DFT results

With HSE, we obtain for sulvanite-type copper tantalum selenide (P4̄3m, no. 215) a calculated smallest valence-to-conduction band separation at the same k-point of 3.09 eV, a density ρ of 6.01 g/cm3 and an energy relative to the most stable decomposition products of -127 meV per atom. Calculations on monoclinic CaCr₂Se₄ (P2/m, no. 10) with HSE yield a calculated smallest valence-to-conduction band separation at the same k-point of 1.67 eV. Calculations on monoclinic Na₂Be₃Al₂F₁₄ (P2₁/m, no. 11) with r2SCAN+rVV10 yield a volume per atom of 13.4 Å³/atom. With HSE, we obtain for orthorhombic Pd₃Sc₂Te₃ (Imm2, no. 44) a calculated band gap of 0.75 eV.